At the r2SCAN+D3(BJ)-ATM level, Br₆K₃La (C2/m) (remark: doubtful: it includes the strain energy of another functional's geometry) shows an energy of formation of -2.3 eV/atom.